| Formula | Symmetry | Case | Functional | Remark | Result | experiment |
|---|---|---|---|---|---|---|
| orthorhombic ordered MnAl0.5Ga2.5 | No. 21 | - | r2SCAN meta-GGA | - | electronic density of states near the Fermi level (within about 0.4 eV) 0.405 states/eV per atom; degree of spin polarisation around EF -8.45 %; G_Hill 33.71 GPa; Young's modulus (Voigt–Reuss–Hill average) 87.31 GPa; maximum atom-resolved spin moment 3.580 Bohr magnetons; mixing energy relative to MnAl3 and MnGa3 in the I4/mmm structure -2.226 meV atom⁻¹ | - |
| monoclinic Ti3CoAl8 | No. 10 | - | DFT (PBEsol) | - | electronic density of states near the Fermi level (within about 0.4 eV) 0.486 states/eV per atom | - |
| monoclinic NiPtTe10 | No. 12 | - | r2SCAN+rVV10 | - | electronic density of states near the Fermi level (within about 0.4 eV) 0.380 states/eV per atom | - |
| tetragonal ordered Ag2Te0.5Se2.5 | No. 87 | Bi replacing Se (Bi_{Se}) (next to 5 Ag and 1 Te), 1 in 15 | r2SCAN+SOC | - | electronic density of states near the Fermi level (within about 0.4 eV) 0.428 states/eV per atom | - |
| orthorhombic RuFeIr4 | No. 47 | - | HSE12s | - | electronic density of states near the Fermi level (within about 0.4 eV) 0.647 states/eV per atom; degree of spin polarisation around EF -1.54 %; maximum atom-resolved spin moment 3.756 Bohr magnetons | - |
| A15 niobium-germanium | No. 223 | Na replacing Ge (Na_{Ge}), 1 in 8 | DFT (PBEsol) | - | electronic density of states near the Fermi level (within about 0.4 eV) 1.082 states/eV per atom | - |
| CuAl2-type iron distannide | - | - | HISS | not the ground state | electronic density of states near the Fermi level (within about 0.4 eV) 0.319 states/eV per atom; degree of spin polarisation around EF -1.55 %; maximum atom-resolved spin moment 2.914 Bohr magnetons | ordered moment = 1.64 μB (C16 (CuAl2 type), for Fe, 5 K) |
| Ba2Au3Zn4Al | P-4m2 | neutral Al vacancy, 40-atom cell | DFT (PBEsol) | - | electronic density of states near the Fermi level (within about 0.4 eV) 0.507 states/eV per atom | - |
| Zr6C3N2 | C2/m | - | vdW-DF-cx | - | electronic density of states near the Fermi level (within about 0.4 eV) 0.309 states/eV per atom | - |
| tetragonal ordered W0.75Mo0.25GeSi | No. 99 | neutral Mo vacancy (V_{Mo}), 48-atom cell | HSE06 hybrid DFT | - | electronic density of states near the Fermi level (within about 0.4 eV) 0.140 states/eV per atom | - |
| orthorhombic MoSi3C4 | No. 25 | Ga replacing Si (Ga_{Si}) (site 2 of 2), 16.7% Ga | r2SCAN meta-GGA | - | electronic density of states near the Fermi level (within about 0.4 eV) 0.334 states/eV per atom | - |
| hexagonal La2PdCuGe2 | No. 187 | Si replacing Ge (Si_{Ge}) (next to 3 Pd), 5.56% Si | r2SCAN meta-GGA | doubtful | electronic density of states near the Fermi level (within about 0.4 eV) 0.551 states/eV per atom | - |
| Ti6ZnGa | P4/mmm | neutral Ti vacancy (next to 2 Ga, 8 Ti and 2 Zn), 32-atom cell | MS1 | - | electronic density of states near the Fermi level (within about 0.4 eV) 1.137 states/eV per atom | - |
| cubic V6RhPt | No. 200 | Fe replacing Rh (Fe_{Rh}), 1 in 4 | DFT-LDA | - | electronic density of states near the Fermi level (within about 0.4 eV) 1.110 states/eV per atom | - |
| tetragonal BeAg2SnSe4 | No. 121 | Bi replacing Sn (Bi_{Sn}), 1 in 4 | DFT (PBEsol) | - | electronic density of states near the Fermi level (within about 0.4 eV) 0.269 states/eV per atom | - |
| θ-tantalum nitride | No. 187 | H replacing N (H_{N}), 25% H | AM05 | - | electronic density of states near the Fermi level (within about 0.4 eV) 0.355 states/eV per atom | - |